Calculated properties

r²SCAN+rVV10 gives LaAc2O4Br (space group P4/mmm, tetragonal) an average volume per atom of 21 Å^3/atom.
r²SCAN+rVV10 predicts that KLaTc2O6 (space group Pmma, orthorhombic) has a mass per unit volume of 6.34 g/cm^3, a decomposition energy ΔEd (compound minus competing phases) of -92 meV per atom and an energy of cohesion of 5.94 eV atom⁻¹.